AgAlGeSe4 [I-4] by r2SCAN, for one domain at 0 K -> abs(d33) 0.0 pC/N
CsBe2Cl5 [P31m, trigonal] by r2SCAN+rVV10, for one domain at 0 K -> abs(d33) 10.3 pC/N
KCa(CO3)F (potassium calcium carbonate fluoride) [P-6m2, hexagonal] by r2SCAN, for one domain at 0 K -> abs(d33) 0.0 pC/N
CsLi2Cl3 [Imm2, orthorhombic] by r2SCAN, for one domain at 0 K -> abs(d33) 45.2 pC/N